Simulation summary

PBEsol run on LaNi8P2 (space group C2/m, No. 12) finished: density of states within about 0.4 eV of the Fermi energy = 0.770 states/eV per atom